Calculated properties

With HSE06 hybrid DFT, we obtain for the Si_Sb defect (site 3 of 6) in Ga₂InSb₃ (P3m1) (1 of 18 replaced) (remark: doubtful: it includes the strain energy of another functional's geometry) a substitution energy E_sub of 1.18 eV.